| crystal | space group | method | volume [Å³/atom] |
|---|---|---|---|
| BAl<sub>2</sub>Sb<sub>2</sub>As | P3m1 | DFT-PBEsol | 24.0 |